formula; case; functional; remark; result
amorphous In-Ga-Zn-O (In:Ga:Zn = 2:3:1); "Ga atom (bonded to 4 O; to 5 O without the defect; 2.40 Å from the defect) at an O vacancy (charge 0; the missing O was bonded to 1 In and 2 Ga; nearest metals In at 1.3 Å, Ga at 1.8 Å, Ga at 2.4 Å, In at 3.3 Å and Zn at 3.5 Å)"; HSE06 on r2SCAN geometries; "such values missed their lab check; a learned potential made the glass"; ⁷¹Ga quadrupole coupling constant (C_Q) 25.9 MHz
amorphous Ga-Zn mixed oxide with a molar Ga-to-Zn ratio of 1:5; "Zn atom (bonded to 4 O; 3.46 Å from the defect) at an O vacancy (charge +2; the missing O was bonded to 1 Ga and 3 Zn; nearest metals Zn at 2.3 Å, Zn at 2.4 Å, Zn at 2.5 Å, Ga at 3.1 Å and Zn at 3.4 Å)"; r2SCAN; "such values missed their lab check; a learned potential made the glass; includes a lasting rearrangement of the glass"; "zinc-67 quadrupolar coupling C_Q 33.1 MHz; quadrupolar asymmetry parameter ηQ 0.47"